First-principles data

(101) face of α-cristobalite (SiO2) bearing 4.9 single silanols (≡Si–OH) per square nanometre, reaction O-H* + BEt3 → O-BEt2* + C2H6 (first ligand exchange), 1.63 nm² surface cell
functional: RPBE//r2SCAN+rVV10
remark: r2SCAN+rVV10 missed its lab check on barriers
forward barrier from the adsorbed state: 1.11 eV
energy of the transition state with respect to the infinitely separated reactants: 1.54 eV
back-reaction barrier from the surface-bound products: 2.41 eV
overall barrier Eb (biggest climb from any state to a downstream state, up to and including desorption): 1.54 eV